First-principles data

lanthanum hafnium oxide pyrochlore by HSE06 => theoretical min. direct gap 5.98 eV
monoclinic TlBiO$_{2}$ (Pm) by HSE06 => theoretical min. direct gap 1.73 eV
rhombohedral Tl$_{3}$LaS$_{3}$ (R$\bar{3}$) by HSE06 => theoretical min. direct gap 2.24 eV
Si2AsP (R3m) by HSE06 => theoretical min. direct gap 2.53 eV
tetragonal Zn$_{5}$Be$_{3}$Te$_{8}$ (P$\bar{4}$) by HSE06 => theoretical min. direct gap 2.76 eV, theoretical E$_{g}$ (with SOC) 2.45 eV, ρ 5.42 g/cc, energy relative to competing phases 14 meV/atom
BiCoTe (P213) by HSE06 => theoretical min. direct gap 0.61 eV
hexagonal scandium orthoaluminate (P6$_{3}$cm) by HSE06 => theoretical min. direct gap 6.35 eV
monoclinic Ba$_{3}$Al$_{2}$ThO$_{8}$ (P2$_{1}$/c) by HSE06 => theoretical min. direct gap 5.27 eV